{"compound": "NbWO5", "space_group": "P-1", "method": "r²SCAN+U", "volume [Å³ per atom]": 12.0}